First-principles data

A V<sub>C</sub><sup>×</sup> center (next to 3 Ta and 3 Zr) in C3 Ta1 Zr2 in No. 164 (24-atom supercell, referenced to the pure elements) was studied in PET-MAD-S 1.6 (machine-learned potential), where its formation energy equals 1.40 eV.

Within DFT-PBEsol, an Al<sub>Y</sub><sup>×</sup> center in alpha-yttrium trialuminide (24-site supercell, μ_Y at the Y-rich limit) is found to have a formation energy of 3.19 eV.

Within DFT-r2SCAN, a V<sub>C</sub><sup>×</sup> center (next to 6 Mo) in C3 Mo2 W1 in No. 187 (24-atom supercell, referenced to the pure elements) is found to have a formation energy of 2.63 eV.

Within PET-OMAD-S (machine-learned potential), a neutral Al vacancy in BAlPSb in Pmm2 (32-atom cell, from the pure elements) is found to have a formation energy of -0.71 eV.

Within DFT-PBEsol, a V<sub>Si</sub><sup>×</sup> center (site 7 of 8) in ordered Ge<sub>0.0625</sub>Si<sub>0.9375</sub> in No. 38 (32-site supercell, μ_Ge at the Ge-rich limit) is found to have a formation energy of 3.28 eV.

Within WC, an As<sub>In</sub><sup>×</sup> center (site 2 of 2) in ordered In<sub>0.8</sub>Ga<sub>0.2</sub>As in No. 8 (30-atom supercell, referenced to the pure elements) (remark: doubtful: it includes the strain energy of another functional's geometry) is found to have a formation energy of 1.67 eV.

Within DFT-PBEsol, a neutral Pd vacancy in Cs2PdCl4 in P4/mmm (28-atom cell, from the pure elements) is found to have a formation energy of 3.70 eV.

A Cu<sub>i</sub><sup>×</sup> center in wurtzite zinc monoselenide in No. 186 (36-site supercell, μ_Se at the Se-rich limit) was studied in revPBE (remark: doubtful: it includes the strain energy of another functional's geometry), where its formation energy equals 2.66 eV.

Within PET-OMat-S (machine-learned potential), a V<sub>N</sub><sup>×</sup> center (site 1 of 2) in beta-trisilicon tetranitride (28-site supercell, μ_Si at the Si-rich limit) is found to have a formation energy of 2.90 eV.

An In<sub>i</sub><sup>×</sup> center in As1 Ga3 In1 P3 in No. 1 (32-atom supercell, referenced to the pure elements) was studied in DFT (LDA) (remark: doubtful: it includes the strain energy of another functional's geometry), where its formation energy equals 3.76 eV.

Within DFT-r2SCAN, a F<sub>i</sub><sup>×</sup> center in trigonal tellurium in No. 152 (27-atom supercell, referenced to the pure elements) (remark: doubtful: it includes the strain energy of another functional's geometry) is found to have a formation energy of -1.49 eV.

A H<sub>i</sub><sup>×</sup> center in As1 Si1 Ta1 in No. 129 (24-atom supercell, referenced to the pure elements) was studied in rev-vdW-DF2 (remark: doubtful: it includes the strain energy of another functional's geometry), where its formation energy equals 1.31 eV.

A V<sub>N</sub><sup>×</sup> center in ordered Sc<sub>0.5</sub>Al<sub>0.5</sub>N in No. 12 (+1% biaxial strain in the (11-20) plane (cubic {110}), 36-atom supercell, referenced to the pure elements) was studied in PET-MAD-S 1.6 (machine-learned potential), where its formation energy equals 4.46 eV.

A V<sub>Si</sub><sup>×</sup> center (site 4 of 5) in C1 Si5 in No. 12 (24-site supercell, μ_C at the C-rich limit) was studied in MACE-MPA-0 (machine-learned potential), where its formation energy equals 1.78 eV.

A Co<sub>Sb</sub><sup>×</sup> center in titanium cobalt antimonide (TiCoSb) in No. 160 (-2% biaxial epitaxial strain on (111) (ordered-phase indexing), 24-atom simulation cell, elemental phases as reference) was studied in PW91 (remark: doubtful: it includes the strain energy of another functional's geometry), where its formation energy equals 3.22 eV.

Within MACE-MPA-0 (machine-learned potential), a Si<sub>Ge</sub><sup>×</sup> center in Co1 Ge1 Ni1 Si1 in No. 31 (32-atom supercell, referenced to the pure elements) is found to have a formation energy of -0.49 eV.

A V<sub>O</sub><sup>×</sup> center (site 3 of 6) in Al1 Ga1 Mg3 O6 in No. 160 (44-atom supercell, referenced to the pure elements) was studied in DFT-PBE, where its formation energy equals 5.67 eV.

A V<sub>Pt</sub><sup>×</sup> center in Pt1 Se1 Te1 in No. 156 (27-atom supercell, referenced to the pure elements) was studied in PET-OMAD-S (machine-learned potential), where its formation energy equals 2.25 eV.

A V<sub>Sc</sub><sup>×</sup> center in scandium trichloride (ScCl<sub>3</sub>) in No. 148 (32-atom supercell at +1.5% equibiaxial strain parallel to (0001), Cl-rich growth conditions) was studied in optB86b-vdW (remark: doubtful: it includes the strain energy of another functional's geometry), where its formation energy equals 2.16 eV.

Within DFT-PBE, a N<sub>i</sub><sup>×</sup> center in antifluorite diberyllium boride (48-site supercell, μ_Be at the Be-rich limit) (remark: doubtful) is found to have a formation energy of -1.95 eV.

Within MACE-MPA-0+D3(BJ) (machine-learned potential), a neutral B vacancy in a sheet of BN (under +1.6% of biaxial strain in its plane, 32-atom cell, N-rich) is found to have a formation energy of 3.67 eV.

Within PET-OMat-S (machine-learned potential), a Li<sub>i</sub><sup>×</sup> center in ordered Al<sub>0.25</sub>In<sub>0.75</sub>P in No. 215 (32-atom supercell, referenced to the pure elements) is found to have a formation energy of -0.58 eV.

A neutral Se vacancy (site 2 of 3) in ZrPtSe3Te in P3m1 (24-atom cell, from the pure elements) was studied in rev-vdW-DF2, where its formation energy equals 1.87 eV.

Within PET-OMat-S+D3(BJ) (machine-learned potential), a neutral F interstitial in CaF2 in Fm-3m (24-atom cell, Ca-rich) is found to have a formation energy of 6.73 eV.